Computed values

Compound & Space group & Functional & Intrinsic resistivity at 300 K [μΩ·cm] \\
\hline
AlInNbHf & P4mm & PBEsol & 19.5 \\
Co$_2$BaGeP & I4mm & r²SCAN & 21.4 \\